compound & space group & method & frequency of the lowest Γ-point optical mode (negative values denote imaginary frequencies) [cm-1] \\
\hline
CaY2GeO6 & R-3 & r2SCAN & 155.3 \\